According to optB88-vdW, TiMoS2Se2 [P3m1] (remark: doubtful) has an electronic density of states near the Fermi level (within about 0.2 eV) of 0.198 states/eV per atom.

At the DFT-LDA level, a free-standing 2D crystal of titanium(III) oxybromide shows an electronic density of states near the Fermi level (within about 0.2 eV) of 0.578 states/eV per atom.

At the DFT-LDA level, Zr2Ga6C [Fm-3m] shows an electronic density of states near the Fermi level (within about 0.2 eV) of 0.574 states/eV per atom.

At the DFT (PBEsol) level, Ta2Nb2WSi5 [R-3m] shows an electronic density of states near the Fermi level (within about 0.2 eV) of 0.631 states/eV per atom.